| formula | symmetry | case | functional | remark | EA [eV] |
|---|---|---|---|---|---|
| HfSnS2Se2 | Pm | free-standing 2D crystal, 2-layer stack | HSE06 | doubtful: the step to a band edge, which was taken from another method's bands, may not hold here | 6.25 |
| In3P2Sb | Imm2 | (010) face, 12.9 Å thick | PBEsol+D3(BJ) | - | 3.89 |
| GeSi2N4 | P21/m | (010) surface, 4.4 Å film | PBEsol | - | 5.18 |
| BiInSe3 | R3m | free-standing 2D crystal, layer count 1 | HSE06@PBE | doubtful | 4.37 |
| HfZrS4 | P2/m | sheet, 2 layers | PBE+D3(BJ) | - | 5.32 |
| Ge4H | - | sheet, with Cl for the outermost H | PBEsol | - | 5.63 |
| Na2H6SnO6 | R-3 | free-standing 2D crystal, 2-layer stack | PBE+D3(BJ) | - | 2.10 |
| ZrSSe | P3m1 | free-standing 2D crystal, layer count 1 | HSE06@PBE | doubtful | 4.75 |
| MnZnOS | P3m1 | (11-20) surface, 7.3 Å film | PBE | - | 3.79 |
| CuInTe2 | I-42d | (110) surface, 6.5 Å film | PBEsol | - | 4.59 |
| ordered Sb2Te1.5Se1.5 | Cm | (010) face, 6.2 Å thick | PBE | - | 4.00 |
| ordered Si1.5Ge0.5C | C2221 | (110) face, 13.6 Å thick | PBEsol | - | 4.25 |